First-principles data

When a random atom in amorphous In-Ga-Zn oxide (In:Ga:Zn = 2:1:3) (defect-free) is calculated with r2SCAN ΔSCF (remark: not checked against measurements; a learned potential made the glass), the core-level O 1s binding-energy shift (relative to its element's mean in the defect-free film, mean over the 4 sites where it's bonded to 3 In and 1 Zn) is -0.07 eV, the core-level O 1s binding-energy shift (relative to its element's mean in the defect-free film, mean over the 3 sites where it's bonded to 1 In, 1 Ga and 2 Zn) is 0.09 eV, the core-level Zn 2p binding-energy shift (relative to its element's mean in the defect-free film, mean over 4 sites) is 0.25 eV, the core-level Zn 2p binding-energy shift (relative to its element's mean in the defect-free film, lowest of 4 sites) is -0.04 eV, the core-level Zn 2p binding-energy shift (relative to its element's mean in the defect-free film, highest of 4 sites) is 0.87 eV and the scatter (1σ) of the core-level Zn 2p binding-energy shift (over 4 sites) is 0.42 eV.

When SiF(CH3)2* → Si(CH3)2* + F* on Ru(0001) is calculated with rev-vdW-DF2 (remark: this method missed its lab check), the activation barrier from the adsorbed reactant is 0.87 eV.

We ran transition-state theory on optB88-vdW//r2SCAN+rVV10 on the reaction O-H* + Ru(chd)(CO)3 → O-Ru(CO)3(chd·H)* (Ru(chd)(CO)3 = tricarbonyl(1,3-cyclohexadiene)ruthenium) at a full inhibitor layer of trimethoxy(propyl)silane (bound by Si(nPr)(OMe)3 + H* → SiC5H13O2* + CH4O; 2.8 per nm²), less one molecule per cell, on a-SiO2 with a surface OH coverage of 4.1 per nm² (1.45 nm² surface unit cell, gas-phase pressure of 10 Pa) (remark: not checked against measurements; one patch of a glass that a learned potential made; the slab has a lower form; with estimated vibrations) and found that its log10 of the rate constant of the reaction from the adsorbed state in s⁻¹ (250 °C) is -2.1.

We ran B2GP-PLYP-D3(BJ)//ωB97X-D3(BJ) on the gas-phase ion-pair formation e⁻ + Ir(acac)(C2H4) → Ir(acac)⁻ + C2H4⁺ + e⁻ (acac: acetylacetonato) (remark: not checked against measurements; a ground state's spin is unsure) and found that its thermochemical threshold energy at 0 K is 12.22 eV.

When O at a vacancy trap on the N sublattice of HfN (space group No. 225) (O adjacent to 6 Hf) is calculated with PBEsol on rescaled r2SCAN geometries (remark: not checked against measurements), the binding energy of interstitial O to the vacancy (positive if they attract, without zero-point energy) is 3.94 eV and the binding energy of interstitial O to the vacancy (positive if they attract, with zero-point energy from r2SCAN) is 4.01 eV.

We ran r2SCAN-D4//ωB97X-D3(BJ) on the gas-phase ion-pair formation e⁻ + Si(SiMe3)Cl2 → SiCl2⁻ + SiMe3⁺ + e⁻ (remark: not checked against measurements) and found that its thermochemical threshold energy at 0 K is 6.87 eV.

We ran r2SCAN ΔSCF on r2SCAN+rVV10 geometries on a C atom (in C2H5; bonded to 3 H and C, and to Co of the surface) of reacted AlEt3 (split into C4H10Al (on Co) and C2H5 (on Co)) on bare Co(0001) (coverage 1.19 per nm²) (remark: not checked against measurements; other products may be lower) and found that its core-level C 1s binding-energy shift (relative to C bonded to 3 H and C in gaseous AlEt3, after adding the adsorbate-free surface's work function) is -0.59 eV, its initial-state part of the C 1s shift (relative to C bonded to 3 H and C in gaseous AlEt3, after adding the adsorbate-free surface's work function) is 2.16 eV and its final-state (screening) part of the C 1s shift (relative to C bonded to 3 H and C in gaseous AlEt3, after adding the adsorbate-free surface's work function) is -2.75 eV.

When an O atom (bonded to 4 In; 3.02 Å from the defect) at an O vacancy holding one H (charge -1; as H on metal; the missing O was bonded to 3 In; nearest metals In at 2.1 Å, In at 2.2 Å, In at 2.3 Å, In at 2.6 Å and In at 3.6 Å) in amorphous multicomponent oxide with In, Ga and Zn cations in a mole ratio of 10:1:1 is calculated with r2SCAN (remark: not checked against measurements; a learned potential made the glass; it may ionize in a larger cell; metals trap two of the electrons, and in HSE06 such forms are almost never as stable as charge +1; without the cell's charged background, about 0.2 eV higher per unit of positive charge; with the core hole its sign may differ), the initial-state O 1s binding-energy shift (relative to its element's mean in the defect-free film) is 0.20 eV and the initial-state O 1s binding-energy shift (relative to the same atom without the defect) is 0.23 eV.